Simulation summary

CaAl2SiO4(OH)4 in I41/a by DFT (r2SCAN) → calcium phonon band centre 226 cm⁻¹, aluminum phonon band centre 431 cm⁻¹, hydrogen phonon band centre 1689 cm⁻¹, silicon phonon band centre 591 cm⁻¹, oxygen phonon band centre 497 cm⁻¹